{"compound": "AgCuCdGeSe4", "space_group": "I-4", "system": "Li on Cd's site, in the growth that favours it most", "method": "r²SCAN+rVV10 with HSE06 band edges", "E_form at the VBM (q = 0) [eV]": 0.70, "E_form at the VBM (q = -1) [eV]": 0.76}
{"compound": "Hg2CdTe3", "space_group": "Cc", "system": "(001) facet, outermost layer Hg2Cd, subsurface 3 Te and, on the other side, outermost layer 3 Te, subsurface Hg2Cd", "method": "r²SCAN+rVV10", "mean surface excess energy per unit area [J m-2]": 0.58, "tensile surface stress averaged over both faces and all in-plane directions [N/m]": 0.8}
{"compound": "rutile SnO2", "space_group": "P42/mnm", "system": "Cr on Sn's site", "method": "HSE06", "remark": "further charges may be stable", "(+1/0) CTL above the VBM [eV]": 0.46, "(+1/0) CTL below the CBM [eV]": 2.38, "(0/-1) CTL above the VBM [eV]": 1.66, "(0/-1) CTL below the CBM [eV]": 1.18}
{"compound": "BaCu", "space_group": "P63/mmc", "method": "r²SCAN+rVV10", "E_exf [meV/Å²]": 38.8, "E_exfol/atom [meV/atom]": 165, "monolayer density of states at the Fermi level [per eV per atom]": 0.89, "monolayer work function [eV]": 2.84, "layer thickness between outermost atomic planes [angstrom]": 4.12}